Task: estimate the DFT-r2SCAN result for ReO3 [P6/mmm].
Answer: lattice constant a 3.569 Å, lattice constant c 3.722 Å, density 9.471 g/cm³, mean distance to the nearest neighbour 1.961 Å and shortest distance between two atoms 1.861 Å
In experiments on ReO3 (D0_9, Pm-3m), the density is 7.38 g/cm³.

Task: estimate the DFT-r2SCAN result for Cd substituting for In (site 1 of 3) in In3Ga2P5 [Cm] (1 in 9).
Answer: lattice constant a 13.39 Å, lattice constant b 4.014 Å, lattice constant c 9.924 Å, mean distance from the doped site to its 4 nearest neighbours 2.540 Å and change in volume per atom -0.160 %

Q: What does DFT-PBEsol give for trigonal Ru$_{4}$Rh$_{3}$Co$_{5}$ [#156]?
A: The lattice constant a is 2.630 Å and the lattice constant c is 24.58 Å.

Task: estimate the DFT-PBEsol result for a carbon dopant on a nitrogen site (C$_{N}$) (site 2 of 6) in trigonal InAl$_{5}$N$_{6}$ [#156] (16.7% C-doped).
Answer: lattice constant a 3.177 Å, lattice constant c 15.84 Å, mean distance from the doped site to its 4 nearest neighbours 2.001 Å and change in volume per atom 2.588 %

Task: estimate the DFT-r2SCAN result for a chromium dopant on a tungsten site (Cr$_{W}$) in cubic Ta$_{2}$WMn [#225] (12.5% Cr-doped).
Answer: lattice constant a 6.272 Å, mean distance from the doped site to its 8 nearest neighbours 2.678 Å and change in volume per atom -0.963 %

Q: What does DFT-r2SCAN give for Sb substituting for S in Hg2ZnSTe2 [I-4m2] (1 in 5)?
A: The lattice constant a is 4.397 Å, the lattice constant c is 18.81 Å, the mean distance from the doped site to its 4 nearest neighbours is 2.719 Å and the change in volume per atom is 1.546 %.

Q: What does DFT-r2SCAN give for ZrRuPdGa [I-4m2]?
A: The lattice constant a is 4.240 Å and the lattice constant c is 7.041 Å.

Q: What does DFT-r2SCAN give for a sulfur dopant on a tellurium site (S$_{Te}$) (site 2 of 5) in rhombohedral In$_{7}$Te$_{10}$ [#155] (1/20 substitution)?
A: The lattice constant a is 15.23 Å, the lattice constant c is 19.13 Å, the mean distance from the doped site to its 2 nearest neighbours is 2.431 Å and the change in volume per atom is -1.284 %.

Q: What does DFT-r2SCAN give for a palladium dopant on an aluminum site (Pd$_{Al}$) (site 3 of 3) in orthorhombic RuAl$_{6}$ [#63] (1/24 substitution)?
A: The lattice constant a is 7.556 Å, the lattice constant b is 6.521 Å, the lattice constant c is 8.802 Å, the mean distance from the doped site to its 11 nearest neighbours is 2.800 Å and the change in volume per atom is -0.012 %.

Task: estimate the DFT-PBEsol result for tetragonal MgSn$_{3}$ [#139].
Answer: lattice constant a 4.580 Å and lattice constant c 9.539 Å

Task: estimate the DFT-r2SCAN result for As substituting for Ti in C15 TiCo2 [Fd-3m] (1 in 8).
Answer: lattice constant a 6.684 Å and change in volume per atom 4.927 %

Task: estimate the DFT-r2SCAN result for tetragonal Pd$_{5}$Au$_{4}$Bi [#123].
Answer: lattice constant a 3.388 Å, lattice constant c 14.91 Å, density 14.83 g/cm³, mean distance to the nearest neighbour 2.809 Å and shortest distance between two atoms 2.783 Å

Q: What does DFT-r2SCAN give for a palladium dopant on a nickel site (Pd$_{Ni}$) in cubic TaNi$_{4}$Cu [#216] (1/16 substitution)?
A: The lattice constant a is 6.598 Å, the mean distance from the doped site to its 6 nearest neighbours is 2.407 Å and the change in volume per atom is 2.062 %.

Task: estimate the r2SCAN+D3(BJ) result for trigonal Ca$_{2}$Al$_{2}$Se$_{5}$ [#164].
Answer: lattice constant a 4.000 Å and lattice constant c 16.65 Å

Q: What does DFT-r2SCAN give for a gallium dopant on a carbon site (Ga$_{C}$) in rhombohedral B$_{6}$C [#166] (1/8 substitution)?
A: The lattice constant a is 5.549 Å, the lattice constant c is 12.28 Å, the mean distance from the doped site to its 3 nearest neighbours is 2.077 Å and the change in volume per atom is 0.836 %.

Task: estimate the DFT-r2SCAN result for monoclinic Ca$_{6}$Mg$_{5}$Al [#12].
Answer: lattice constant a 9.629 Å, lattice constant b 16.61 Å and lattice constant c 5.532 Å

Q: What does rev-vdW-DF2 give for rhombohedral AsP$_{3}$ [#160]?
A: The lattice constant a is 3.465 Å, the lattice constant c is 22.88 Å, the density is 3.514 g/cm³, the mean distance to the nearest neighbour is 2.350 Å and the mean distance from As to its 3 nearest neighbours is 2.387 Å.

Task: estimate the DFT-r2SCAN result for Ni substituting for Cu in Cu3Sn [P63/mmc] (1 in 18).
Answer: lattice constant a 5.497 Å, lattice constant c 4.262 Å, mean distance from the doped site to its 12 nearest neighbours 2.679 Å and change in volume per atom -0.667 %

Task: estimate the DFT-PBEsol result for a thin (0001)-oriented layer of Au$_{3}$Cu (~12 Å thick ({0001} of the parent hexagonal lattice)).
Answer: lattice constant a 5.574 Å, mean distance to the nearest neighbour 2.749 Å and height between the outermost atoms 9.426 Å

Task: estimate the DFT-r2SCAN result for monoclinic CaNiSi$_{2}$ [#15].
Answer: lattice constant a 4.084 Å, lattice constant b 16.72 Å and lattice constant c 3.907 Å

Q: What does DFT-r2SCAN give for orthorhombic Ti$_{3}$Ta [#44]?
A: The lattice constant a is 2.813 Å, the lattice constant b is 9.429 Å, the lattice constant c is 5.273 Å, the density is 7.708 g/cm³, the mean distance to the nearest neighbour is 2.765 Å and the shortest distance between two atoms is 2.759 Å.

Q: What does DFT-r2SCAN give for monoclinic Hg$_{5}$Se$_{3}$Te$_{2}$ [#8]?
A: The lattice constant a is 7.758 Å, the lattice constant b is 22.42 Å and the lattice constant c is 10.97 Å.

Q: What does DFT-r2SCAN give for Cd substituting for In (site 2 of 3) in In3Ga3B2As8 [Pm] (1 in 6)?
A: The lattice constant a is 6.975 Å, the lattice constant b is 3.893 Å, the lattice constant c is 13.20 Å, the mean distance from the doped site to its 4 nearest neighbours is 2.589 Å and the change in volume per atom is -0.601 %.

Q: What does DFT-r2SCAN give for Br substituting for S in CuZn2GaS4 [I-42m] (25% Br)?
A: The lattice constant a is 5.500 Å, the lattice constant c is 11.24 Å, the mean distance from the doped site to its 4 nearest neighbours is 2.662 Å and the change in volume per atom is 11.11 %.